| crystal | case | method | remark | min. F–N dist. [Å] | bond-vector change averaged over bonds far from the dopants [Å] |
|---|---|---|---|---|---|
| a free-standing (100) film of 6 cation layers cut from polar orthorhombic (Pca21) HfO2 | polar axis c, 1×2 cell, bare, doped with 1 N for O and 1 F for O per 51 Å² cell, dopants in the middle layers | r2SCAN+rVV10 | not checked against measurements; the doped film is only metastable | 2.54 | 0.02 |